Computed values

* InGa2PAs2 (Cm), neutral P vacancy, 36-atom cell, from the pure elements: r2SCAN+D3(BJ) (remark: doubtful: it includes the strain energy of another functional's geometry) defect formation energy 3.34 eV
* (001)-oriented AlMnSi surface (P4/nmm), slab thickness = 17.1 Å: r²SCAN magnetic moment 0.75 μ_B/atom
* (010)-oriented CY3 surface (Immm), slab thickness = 9.9 Å: HSE DOS near E_F (about ±0.2 eV) 0.648 states/eV per atom
* CdHg6Te7 (Cm), As substituting for Te (site 6 of 7), 1 in 21: r²SCAN lattice constant a 8.027 Å, cell length b 4.631 Å, cell length c 26.51 Å, ⟨d⟩ from the doped site to its 4 NNs 2.583 Å, change in average atomic volume -1.274 %
* (110)-oriented PoRa surface (Fm-3m), slab thickness = 12.9 Å: HSE12 calculated direct gap E_g,dir 1.679 eV
* (100)-oriented BrCl6Cs2Cu surface (I4/mmm), slab thickness = 7.5 Å: PET-OMAD-S (machine-learned potential) γ_surf 0.09 J/m2
* (110)-oriented Ge2SnTe4 surface (C2/m), slab thickness = 15.5 Å: r²SCAN DOS near E_F (about ±0.2 eV) 0.306 states/eV per atom
* O5SnTe (C2/c): r²SCAN (remark: doubtful) hole conductivity effective mass (directional harmonic mean) 3.107 m0
* (001)-oriented NbSi6Ti2 surface (C222), slab thickness = 6.6 Å: r2SCAN+D3(BJ) DOS near E_F (about ±0.2 eV) 0.871 states/eV per atom
* Cs2SnZn2Te4 (C2/m), (010) surface, 6.7 Å film: HSE mean distance to the closest neighbouring atom 2.859 Å, geometric slab thickness excluding atomic radii 7.483 Å, shortest interatomic distance 2.505 Å
* (11-20)-oriented GaIO6Pb surface (P312), slab thickness = 5.2 Å: HSEsol valence band maximum below the vacuum level 7.57 eV
* Al4AsGa4Sb7 (Cm), Ge_{Al} defect (site 4 of 4), 1-in-12 replacement: PET-OMat-S (machine-learned potential) substitution energy 0.87 eV
* (101)-oriented Bi3C2Sc6 surface (I4/mmm), slab thickness = 4.3 Å: PET-OMat-S (machine-learned potential) γ_surf 0.80 J/m2
* Ta3GeN (Cmcm), neutral Ge-on-N antisite, 30-atom cell, from the pure elements: HSE (remark: doubtful: it includes the strain energy of another functional's geometry) defect formation energy 5.35 eV
* Al2NbRu3 (P4/mmm), V_{Nb}[0] defect, 24-atom cell, chemical potentials of the pure elements: r²SCAN (remark: doubtful) defect formation energy 4.37 eV
* Te (tellurium) (Pm-3m), In_{Te} defect, 1-in-64 replacement: SOGGA DOS near E_F (about ±0.4 eV) 0.561 states/eV per atom
* Sn2GeSi (P21/m), (001) surface, 20.9 Å film, hydrogen-capped: HSE12s calculated bandgap energy 0.84 eV
* Nb3Ru (P4/mmm), V_{Ru}[0] defect, 32-atom cell, Ru-rich growth conditions: GGA-PBEsol defect formation energy 3.46 eV
* LaRuSbO6 (P312), (11-20) surface, 5.3 Å film: r²SCAN CBM depth below vacuum 5.44 eV
* Ni2Sn3 (R-3c): DFT-LDA DOS near E_F (about ±0.2 eV) 0.479 states/eV per atom
* (001)-oriented AsPd4 surface (P-421c), slab thickness = 11.3 Å: TM DOS near E_F (about ±0.2 eV) 0.643 states/eV per atom
* tetragonal dichromium boride: HSE DOS near E_F (about ±0.4 eV) 0.440 states/eV per atom
* BaZnP2O7 (barium zinc pyrophosphate) (P-1), Rb_{Ba} defect, 1-in-4 replacement: MACE-MPA-0 (machine-learned potential) substitution energy 3.86 eV
* Ca2Pt4SnZn3 (P-4m2), In_{Zn} defect (5-fold site), 1-in-12 replacement: HISS DOS near E_F (about ±0.4 eV) 0.279 states/eV per atom